Computed values

According to GGA-PBE, TaVS5 (space group I4mm, No. 107) has a volume per atom of 31.8 Å^3/atom.